First-principles data

- Mn6O (P-31m): GGA-PBEsol formation energy -0.3 eV per atom
- monoclinic OsRu$_3$Sb$_8$ (C2/m): GGA-PBEsol formation energy -0.2 eV per atom
- trigonal Cd$_4$S$_2$SeTe (P3m1): PET-OMat-S (machine-learned potential) formation energy -0.6 eV per atom
- PbSnO3 (R3c): GGA-PBE formation energy -1.4 eV per atom
- orthorhombic InGaAsSb (Pmm2): GGA-PBE formation energy -0.2 eV per atom
- tetragonal MnFeCo$_3$Ni$_3$ (P4mm): DFT-LDA (remark: doubtful: it includes the strain energy of another functional's geometry) formation energy 0.1 eV per atom
- La2YScO6 (Pm): GGA-PBE formation energy -3.5 eV per atom
- rhombohedral Bi2Te3 (R-3m): LAK (remark: doubtful: it includes the strain energy of another functional's geometry) formation energy 0.1 eV per atom [expt.: formation enthalpy -77.4 kJ/mol (298 K)]
- Ba2ZrSnO6 (P4/mmm): GGA-PBEsol formation energy -2.9 eV per atom
- hexagonal carbon dioxide (CO$_2$) (P6$_2$22): r2SCAN meta-GGA formation energy -0.7 eV per atom
- rhombohedral In$_2$GaAuSb$_4$ (R3m): GGA-PBE formation energy 0.0 eV per atom
- tetragonal Be$_3$HgO$_4$ (I$\bar{4}$2m): r2SCAN+rVV10 formation energy -2.1 eV per atom
- monoclinic ZrPtS$_2$Se$_2$ (P2/m): r2SCAN+D3(BJ)+SOC (remark: doubtful: it includes the strain energy of another functional's geometry) formation energy -1.0 eV per atom
- monoclinic ZrPdNi$_2$Si$_4$ (Pm): PET-OMat-S (machine-learned potential) formation energy -0.5 eV per atom
- Y2Se3, sheet: GGA-PBE formation energy -1.8 eV per atom
- pyrochlore Dy$_2$V$_2$O$_7$: PBE+U formation energy -3.2 eV per atom
- monoclinic TaHfPt$_2$Te$_8$ (P2/m): GGA-PBEsol formation energy -0.3 eV per atom
- BaNaSi4 (P2/m): GGA-PBEsol formation energy -0.2 eV per atom
- trigonal Y$_2$AsTe$_2$S (P$\bar{3}$m1): SevenNet-0 (machine-learned potential) (remark: doubtful: it relaxed to a cell whose proportions differ from the given one's by over 8%) formation energy -1.1 eV per atom
- CuC$_2$N$_2$S$_2$, freestanding sheet: PW91 (remark: doubtful: it includes the strain energy of another functional's geometry) formation energy 0.2 eV per atom
- orthorhombic CaZrSi$_2$ (Amm2): r2SCAN meta-GGA (remark: doubtful: it includes the strain energy of another functional's geometry) formation energy -0.6 eV per atom
- MgHfO3 (Cm): GGA-PBE formation energy -3.1 eV per atom
- InGaSb2 (P3m1): PW91 (remark: doubtful: it includes the strain energy of another functional's geometry) formation energy -0.1 eV per atom
- hexagonal germanium carbide (GeC) (P6$_3$/mmc): MACE-MPA-0 (machine-learned potential) formation energy 1.4 eV per atom